BiMn₂SnO₆ (space group P1) by r²SCAN+U shifted to the HSE06 gap -> zero-frequency electronic refractive index 2.26, electronic part of the relative permittivity (ε_el) 5.09, RI at 589 nm 2.40, Δn(λ → ∞) 0.189, optical birefringence at 589 nm 0.281, absorption threshold for vertical transitions at α = 1 μm⁻¹ 2.68 eV
TlCd2InCl6 (space group C2/c) by r²SCAN+rVV10 -> average Bader charge of Tl 0.76 e, average Bader charge of Cd 1.21 e, average Bader charge of In 0.80 e, average Bader charge of Cl -0.66 e
ScHfNi₁₀ (space group Pmmm) by DFT (r2SCAN) -> absolute value of the nuclear quadrupole coupling constant of hafnium 2056 MHz, highest zero-field quadrupole resonance frequency of the Hf nuclei 440 MHz
KPbInCl₄ (space group I4mm) by r²SCAN+rVV10 -> average Bader volume of K 23.3 Å³, average Bader volume of Pb 23.1 Å³, average Bader volume of In 39.5 Å³, average Bader volume of Cl 36.6 Å³
TiMoNi₆ (space group Pmm2) by DFT (r2SCAN) -> ε″ (interband, 0.5 eV) 46, ε″ (interband, 0.75 eV) 48, ε″ (interband, 1 eV) 44, ε″ (interband, 1.25 eV) 42, ε″ (interband, 1.5 eV) 41, ε″ (interband, 2 eV) 37
C15H16ClCuN3O2 (space group P-1) by r²SCAN+rVV10 -> average Bader volume of N 12.2 Å³, average Bader volume of H 5.9 Å³, average Bader volume of Cu 10.9 Å³, average Bader volume of C 10.0 Å³, average Bader volume of O 14.9 Å³, average Bader volume of Cl 33.4 Å³
MnRuIrSi (space group F-43m) by DFT (r2SCAN) -> ΔE_f -0.58 eV/atom
Ba₃Fe₂Ta₆O₂₁ (space group C2/c) by r²SCAN+U -> Fe-projected spin moment magnitude from a calculation with spin-orbit coupling 3.94 Bohr magnetons